Calculated properties

r2SCAN gives an O atom (bonded to 1 In, 1 Ga and 1 Zn; 3.34 Å from the defect) at interstitial H (charge -1; as a hydroxyl; nearest metals Zn at 2.5 Å, In at 2.7 Å, Zn at 2.7 Å, Ga at 3.0 Å and Zn at 3.2 Å) in amorphous InGaZnO4 with a low mass density of 5.24 g cm⁻³ (remark: not checked against measurements; a learned potential made the glass; metals trap two of the electrons, and in HSE06 such forms are almost never as stable as charge +1; includes a lasting rearrangement of the glass; without the cell's charged background, about 0.2 eV higher per unit of positive charge; with the core hole its sign may differ) an initial-state O 1s core-level binding energy shift relative to the O average in the defect-free film of -0.36 eV and a defect-induced initial-state shift in the O 1s binding energy of the same atom of -0.36 eV.